{"formula": "monoclinic In2BiSe3S", "sg": "C2/m, no. 12", "xc": "r²SCAN", "remark": "doubtful: the cell and its end members may not have kept one structure", "energy of mixing from In2BiS4 and In2BiSe4 in the Imma structure [meV/atom]": 4.810}
{"formula": "monoclinic In4Bi2SeS7", "sg": "Cm, no. 8", "xc": "GGA-PBEsol", "remark": "doubtful: the cell and its end members may not have kept one structure", "energy of mixing from In2BiS4 and In2BiSe4 in the Imma structure [meV/atom]": 1.436}